Compound	Space group	System	Method	Remark	Ionization energy [eV]	experiment
Sr$_{2}$PbSnO$_{6}$	P2$_{1}$/c	(010) surface plane, 8.8 Å film	HISS	-	7.43	-
Cs2RbFeF6	Fm-3m	(110) surface, 13.0 Å film	r²SCAN+rVV10	-	5.76	-
LiZnCl$_{3}$	Cmc2$_{1}$	two-dimensional structure, 2 layers	rVV10	-	7.87	-
cubic K$_{2}$GeF$_{6}$	-	(110) surface plane, 8.7 Å film	HSE06	-	10.18	-
Ag$_{2}$PbMnCl$_{6}$	R$\bar{3}$	(10$\bar{1}$0) surface plane, 7.7 Å film	PBEsol	-	5.99	-
Al$_{2}$NP	Cm	(010) surface plane, 6.9 Å film	r²SCAN	-	5.64	-
InNbO$_{4}$	C2/m	(001) surface plane, 13.3 Å film	PBEsol	-	8.24	-
I6 Na2 U1	R3̄	2D form, 1L nanosheet	r²SCAN+D3(BJ)	-	6.22	-
CaTa$_{2}$O$_{6}$	C2/m	(010) surface plane, 5.7 Å film	r²SCAN	-	6.63	-
Zn$_{2}$HfO$_{4}$	Pbam	(010) surface plane, 4.8 Å film	LDA	-	6.23	-
Ag$_{2}$HgGeS$_{2}$Se$_{2}$	Fmm2	(110) surface plane, 11.5 Å film	PBEsol	-	5.90	-
TaIrO$_{4}$	C2/m	(001) surface plane, 12.7 Å film	PBEsol	-	4.25	-
MgSnAt$_{4}$	-	V$_{At}^{0}$ center (next to 1 Mg and 2 Sn) in a sheet, 36-atom cell	r²SCAN	-	4.72	-
Pb$_{4}$CdTe$_{5}$	-	thin (100)-oriented layer, about 8 Å thick ({322} on the underlying cubic axes), with Se for the outermost Te	r²SCAN	-	4.73	-
Rb$_{2}$CdZn$_{2}$O$_{4}$	C2/m	(110) surface plane, 9.8 Å film	r²SCAN	-	4.20	-
scheelite-type CaMoO$_{4}$	I4$_{1}$/a	(101) surface plane, 14.2 Å film	AM05	-	5.85	-
chalcopyrite CuBSe$_{2}$	I$\bar{4}$2d	(110) surface plane, 5.6 Å film	r²SCAN	-	5.53	-
In$_{3}$NAsSb	Cm	(010) surface plane, 6.1 Å film	r²SCAN	-	5.06	-
SnTeS$_{4}$	C2/m	two-dimensional structure, 2 layers	HSE12	-	6.33	-
wurtzite CdTe	-	(10$\bar{1}$0) surface plane, 4.0 Å film	r²SCAN	-	5.56	CdTe (F-43m): ionisation energy 5.8 eV
Pt$_{3}$TeS$_{4}$Se	-	Se$_{S}^{0}$ center (site 2 of 2) in a sheet, 36-atom cell	r²SCAN	doubtful	5.62	-
cotunnite-type MnF2	Pnma	(001) surface, 10.3 Å film	HSEsol	not the ground state	7.42	-
HfZr$_{2}$S$_{6}$	P$\bar{3}$1m	two-dimensional structure, 1 layer	LDA	-	6.58	-
HfZr3Se8	R-3m	sheet, 2 layers	r²SCAN+D3(BJ)	-	5.93	-
Sn2S3	-	neutral Sn vacancy (6-fold site) in a sheet, 30-atom cell	WC	doubtful	5.84	-
PbS	P6$_{3}$/mmc	(11$\bar{2}$0) surface plane, 8.1 Å film	revTPSS	-	4.39	PbS (Fm-3m): ionisation energy 5 eV (photoemission threshold)
BaMoF$_{6}$	-	thin (11$\bar{2}$0)-oriented layer, about 11 Å thick (on the ordered crystal's own axes), with Cl for the outermost F	HISS	-	8.15	-
MgCu$_{2}$SiSe$_{3}$Te	Cm	(010) surface plane, 12.2 Å film	HSE06	-	6.07	-
Rh$_{2}$O$_{3}$(II)	-	(010) surface plane, 7.7 Å film	HSE12	-	6.23	-
NbReS$_{4}$	P$\bar{1}$	two-dimensional structure, 1 layer	HSEsol	-	6.37	-
BaIn2Te4	P4/nbm	(100) surface, 12.7 Å film	r²SCAN+D3(BJ)-ATM	-	5.67	-
AcZnAsO	P4/nmm	(101) surface plane, 7.6 Å film	PBEsol	-	2.61	-